Ba2HoPaSb4 (P2/m) by r2SCAN+rVV10 -> distance to the next valence band 0.03 eV